Simulation summary

PBEsol at r2SCAN's lattice gives the Be_Al–C_N center in 2H-aluminum nitride (C3v-symmetric defect, net charge 0) a mean distance from Be to 3 N neighbours (for the defect's Be) of 1.715 Å and a mean distance from C to 3 Al neighbours (for the defect's C) of 1.930 Å.